Task: estimate the PW91 result for Ta2Br (C2/m) (on the lattice of Ta2Cl).
Answer: density of states within about 0.2 eV of the Fermi level 0.652 states/eV per atom and mean Fermi velocity 4.266 10⁵ m/s

Task: estimate the PBEsol result for SnCu (R-3m).
Answer: density of states within about 0.2 eV of the Fermi level 0.358 states/eV per atom and mean Fermi velocity 12.13 10⁵ m/s

Q: What does PBE+D3(BJ) give for CdI2-type magnesium bromide (-0.5% (0001) biaxial strain)?
A: The lattice constant a is 3.795 Å, the lattice constant c is 6.282 Å, the density is 3.902 g/cm³, the mean distance to the nearest neighbour is 2.665 Å, the shortest distance from Br to its first shell of neighbours is 2.665 Å and the longest distance from Br to its first shell of neighbours is 2.665 Å.
As measured, unstrained MgBr2 (CdI2 type, P-3m1) has a = 3.81, c = 6.26 Å. As measured, unstrained MgBr2 (P-3m1) has a density of 3.72 g/cm³ (given as specific gravity).

Task: estimate the MACE-MPA-0 (machine-learned potential) result for zirconium silicate (I-4m2).
Answer: shear modulus (Hill average) 64.57 GPa, Young's modulus (Hill average) 173.5 GPa, elastic constant C11 254.3 GPa, elastic constant C12 122.5 GPa, elastic constant C13 153.2 GPa and elastic constant C33 315.4 GPa
Experimentally, ZrSiO4 (zircon, I41/amd) has a shear modulus of 108.92 GPa (single crystal, 298 K, Hill average from single-crystal elastic constants, ultrasonic pulse) and a Young's modulus of 165 GPa (ceramic, 298 K).

Task: estimate the PET-OMat-S (machine-learned potential) result for SnHfS4 (I4_1/a).
Answer: bulk modulus 87 GPa

Q: What does r2SCAN give for Hg2STe (P3m1)?
A: The lattice constant a is 4.429 Å, the lattice constant c is 14.47 Å, the density is 7.576 g/cm³, the mean distance to the nearest neighbour is 2.665 Å, the shortest distance from Te to its first shell of neighbours is 2.794 Å and the longest distance from Te to its first shell of neighbours is 2.843 Å.

Task: estimate the PBE result for monoclinic lanthanum tantalate.
Answer: mean distance from the La site to its 7 nearest neighbours 2.518 Å

Task: estimate the SCAN result for SiP2O7 (P63/m) (started as P63/m) (remark: doubtful: it includes the strain energy of another functional's geometry).
Answer: energy of formation -2.60 eV/atom